First-principles data

Q: What does r2SCAN meta-GGA give for Zr6ScGa2N3 in C2/m?
A: The mean distance from the Sc site to its 12 nearest neighbours is 3.157 Å.

Task: estimate the GGA-PBEsol result for CsHS3 in P21.
Answer: bulk modulus 11 GPa

Q: What does rVV10 give for Ge$_{2}$S$_{2}$SeSn$_{2}$Te in Pm?
A: The formation energy is -0.38 eV/atom.

Q: What does PBEsol+SOC give for IrMnNiPt in Pmmm?
A: The magnetic moment is 0.89 μB/atom.

Task: estimate the r2SCAN meta-GGA result for Al$_{4}$CuIr$_{3}$ in P4/mmm (remark: without LO-TO splitting).
Answer: highest zone-center phonon 442 cm-1

Task: estimate the r2SCAN meta-GGA result for IrO$_{4}$Ta in I4$_{1}$md.
Answer: electron effective mass 2.83 m_e

Q: What does r2SCAN meta-GGA give for Ge2Sn5Si in Cmm2?
A: The lattice constant a is 4.387 Å, the lattice constant b is 11.11 Å, the lattice constant c is 10.40 Å, the density is 5.023 g/cm³, the mean distance to the nearest neighbour is 2.620 Å and the shortest distance from Si to its first shell of neighbours is 2.623 Å.

Task: estimate the r2SCAN+rVV10 result for BaRu$_{2}$Sn$_{2}$ in I4/mmm.
Answer: volume 23.8 Å³/atom

Task: estimate the r2SCAN+D3(BJ) result for Nb$_{2}$Se$_{3}$Te in P3m1.
Answer: lowest optical phonon at the zone centre (negative if imaginary) 25.14 cm⁻¹

Task: estimate the r2SCAN meta-GGA result for RhScZn$_{4}$ in F-43m (uniaxially strained by -1.2% along [001]).
Answer: lowest optical phonon at the zone centre (negative if imaginary) 97.20 cm⁻¹

Task: estimate the r2SCAN+D3(BJ)-ATM result for BeS$_{2}$ in Pa-3.
Answer: volume 14.0 Å³/atom

Task: estimate the r2SCAN meta-GGA result for CuAgMnSnSe4 in I-4.
Answer: volume 25.3 Å³/atom

Q: What does rev-vdW-DF2 give for C$_{2}$Hf in P6/mmm?
A: The volume is 9.6 Å³/atom.

Q: What does HSE06 hybrid DFT give for Li3N in Pm-3m (remark: without LO-TO splitting)?
A: The highest zone-center phonon is 688 cm-1.

Q: What does PBEsol+DMFT give for H$_{6}$LiNa$_{2}$Rh in P-3m1 (+0.8% (0001) biaxial strain)?
A: The theoretical band gap is 2.83 eV.

Task: estimate the PET-OMAD-S (machine-learned potential) result for Ba$_{6}$Ca$_{2}$SrZn$_{3}$ in Cmm2.
Answer: volume 40.5 Å³/atom